First-principles data

Calculations on the (0001) surface plane of beta-germanium nitride (4.7 Å film) with PBE0@PBE yield an electron affinity χ of 5.24 eV.
Calculations on ScInAlN<sub>3</sub> [P3m1] with revPBE (remark: doubtful: it includes the strain energy of another functional's geometry) yield an enthalpy of formation of -0.85 eV/atom.
Calculations on the (110) surface of rock-salt BaO [Fm-3m] (7.8 Å film) with HSE06@PBE yield an electron affinity χ of 0.96 eV. In the lab, BaO (Fm-3m) shows an electron affinity of 1 eV (single crystal, approximate value, optical).
Calculations on a neutral W antisite on the Se site in 2H-tungsten diselenide (24-atom cell, Se-rich) with rev-vdW-DF2 yield an energy of formation of 7.40 eV.